First-principles data

Formula	Symmetry	Theory	ε_inf	Frequency of the softest optical mode at the Brillouin-zone center [1/cm]	Highest zone-centre vibrational frequency including the LO shift [1/cm]	Average frequency ω_avg of the polar lattice vibrations [1/cm]
CASN	Cc	DFT (r2SCAN)	4.40	184	1027	319